With r2SCAN, we obtain for a (100)-oriented Ag₃F₈ surface (space group P2₁/c) a surface energy per unit area of 0.3 J/m^2.
Calculations on a (301)-oriented FeCo₄Ni₄ surface (space group I4/mmm) with r2SCAN yield an E_vac − E_F of 4.9 eV.
Calculations on a (110)-oriented half-Heusler MgPtSb surface (space group F4̄3m) with r2SCAN yield an E_vac − E_F of 4.4 eV.
Calculations on RaCd₂P₂ (space group P3̄m1) with r²SCAN+rVV10 yield a net magnetization of 0.0 μB/atom.
With r2SCAN, we obtain for a (010)-oriented FeSbTe surface (space group P2₁/c) a surface energy per unit area of 0.7 J/m^2.
Calculations on Cr₃Te₂S₂ (space group C2/m) with r2SCAN yield a bulk modulus of 62 GPa.
When MgAl2O4 (Fd-3m) is measured, the density is 3.58 g/cm³ (spinel) and the cohesive energy is 6.101 eV per atom. Calculations on MgAl2O4 spinel (space group Fd-3m) with r2SCAN yield a D_calc of 3.58 g/cm³, an E_compound − E_competing phases of -41 meV atom⁻¹ and a cohesive energy E_c of 6.15 eV per atom.
With r2SCAN, we obtain for Fe7Pt (space group Im-3m) a heat of formation of -0.1 eV per atom.